DFT results

Formula & System & Method & Remark & in-plane IR intensity per cell (x + y) [km/mol] \\
\hline
α-cristobalite SiO2(101) with 4.9 single silanols per nm² & band of the antisymmetric Si-O stretch of O bonded to Mg and two Si (mixed with the bend of OH bonded to Si; 2 modes per cell) at the reacting site before the step Mg-O-H* + HfCl4 → Mg-O-HfCl3* + HCl (earlier: MgCp2 binds at O-H and loses Cp as CpH, then H2O replaces the grafted group's Cp with OH, releasing CpH), 1.6 nm² cell & PBEsol & not checked against measurements; other bonds also changed, which the equation doesn't show; rough, from few k-points & 760 \\